Simulation summary

According to r2SCAN meta-GGA, the Ag6TeO8(11-23) surface (R-3) has a γ_surf of 0.58 J/m2. At the r2SCAN meta-GGA level, PbGaTlHf4N2 (Pmn2_1) shows a compression modulus of 115 GPa. At the r2SCAN+rVV10 level, MoSn5Cd6Cu12Te17Se6Br (P1) shows a mean atomic volume of 27.9 A^3/atom. According to r2SCAN+U+rVV10, the CuN2O6(205) surface (P4_12_12) (remark: may be polar) has a γ_surf of 0.15 J/m2. At the r2SCAN meta-GGA level, Sr3BaTe2Se2 (R-3m) shows a calculated density of 4.73 g/cm3, an E_hull (compound itself excluded from the hull) of 28 meV/atom and a cohesive energy per atom of 4.33 eV/atom. At the r2SCAN meta-GGA level, the Mg4Sr3ON4(10-1) surface (C2/m) shows an E_vac − E_VBM of 2.97 eV. At the HSE06 hybrid DFT level, Be2ZnRb2Te4 (Ibam) shows a theoretical direct gap E_g^dir of 2.78 eV. According to a hydrogen-like model (on r2SCAN's band mass), the point defect Si_{Al} in Al2BeGeN4 (I-4) (remark: a hydrogen-like estimate) has a HSE06 donor transition level of the dopant below the conduction-band minimum of 0.07 eV and a deepest defect level from the nearest band edge (HSE06) of 0.07 eV. According to r2SCAN meta-GGA, Al2CoFe (I4/mmm) has a compression modulus of 157 GPa. At the r2SCAN+rVV10 level, SrCs2F4 (Cmce) shows a formation enthalpy of -3.48 eV/atom. At the r2SCAN+rVV10 level, InZn12Cs7Se16 (P1) shows a formation enthalpy of -1.04 eV/atom. At the the study of adsorption in HSE06 (starting from r2SCAN+rVV10's structures) level, the HfCuCsSe3(100) surface (P2_1/m) (slab: large) shows a ΔE_ads(CO) at the HSE06 level of -0.12 eV. At the r2SCAN meta-GGA level, the (012) surface of YTaN2 (Pnma) shows a γ_surf of 1.91 J/m2. At the r2SCAN meta-GGA level, HfSr2GeO6 (Fm-3m) shows a calculated density of 7.04 g/cm3, an E_hull (compound itself excluded from the hull) of 8 meV/atom and a cohesive energy per atom of 6.17 eV/atom. At the r2SCAN+rVV10 level, PaBa2Sb3 (C2/m) shows an elastic shear modulus of 23 GPa and an elastic modulus of 59 GPa. According to the study of adsorption in BEEF-vdW (on RPBE's structures), the Sn4PtIr3(10-10) surface (P6_3/mmc) (slab: large) has a BEEF-vdW ensemble spread of the H* binding energy of 0.08 eV, a BEEF-vdW ensemble spread of the S* binding energy of 0.13 eV and a BEEF-vdW error estimate for the adsorption energy of hydrogen relative to that of sulfur of 0.11 eV.